DFT results

r2SCAN run on Mg2CoGe (space group P63/mmc) finished: incompressibility = 84 GPa